Simulation summary

Q: What does SevenNet-l3i5 (machine-learned potential) give for the (110) surface plane of tetragonal Zn₂OSe (space group I-42d, no. 122) (t_film = 5.4 Å)?
A: The surface energy is 0.43 J/m².